DFT results

InScGe2O7 in C2/m (C2 order with 67% unlike pairs) was studied in MACE-MPA-0 (machine-learned potential), where its average volume per atom equals 13.2 Å3/atom.
Within EAM (force field), CuCo$_2$Ni in I$\bar{4}$m2, #119 is found to have an average volume per atom of 11.2 Å3/atom.
Within DFT (PBEsol), WCo$_5$ in Cmmm, #65 ((001) biaxial strain, ε = +2.4%) is found to have a longest Co–X distance (X = first-shell neighbor) of 2.577 Å and an out-of-plane strain normal to (001) of -2.610 %.
Hg$_2$SO$_4$ in P2/c, #13 ((001) biaxial strain, ε = -1.2%) was studied in MACE-MPA-0+D3(BJ) (machine-learned potential), where its strain energy equals 0.780 meV atom⁻¹ and its average in-plane normal stress (+ tensile, − compressive) equals -0.585 GPa.
MgMnF$_6$ in Fm$\bar{3}$m, #225 (90° spiral spin structure) was studied in HSE12, where its total magnetic moment per atom equals 0.00 Bohr magnetons per atom.
HfTe in P4/nmm, #129 ((001) biaxial strain, ε = +3.6%) was studied in optPBE-vdW, where its average volume per atom equals 26.5 Å3/atom.
Within GFN1-xTB (tight binding), W2MoS5Te in P3m1 (remark: doubtful: it relaxed to a cell whose proportions differ from the given one's by over 8%) is found to have a hole eff. mass (directional harmonic avg.) of 1.130 m_0.
Co$_3$PtNi$_2$ in P2/m, #10 (under uniaxial strain of +0.75% in the [010] direction) was studied in PBEsol+DMFT, where its largest paramagnetic-state d-shell local moment at long times equals 1.133 Bohr magnetons, its largest unscreened (instantaneous) d-shell local moment equals 1.722 Bohr magnetons and its QP mass enhancement equals 2.540.